Simulation summary

With WC, we obtain for the (11-20) surface of Ga4AlP4As in R3m (3.9 Å film) a valence band maximum below the vacuum level of 5.52 eV.